Computed values

DFT-r2SCAN run on substitutional W on the Zr site in amorphous Ru50Zr50, mean over sites (remark: this method missed its lab check; a learned potential made the glass; only 1 site gave a value; sites were chosen for an easy hop of the host's atom) finished: vacancy-hop activation energy relative to Zr self-diffusion (migration barrier difference minus binding energy) = 0.51 eV
DFT-r2SCAN run on Mo on Zr's site in amorphous Ni50Zr50, mean over sites (remark: this method missed its lab check; a learned potential made the glass; only 1 site gave a value; sites were chosen for an easy hop of the host's atom) finished: vacancy-hop activation energy relative to Zr self-diffusion (migration barrier difference minus binding energy) = 0.92 eV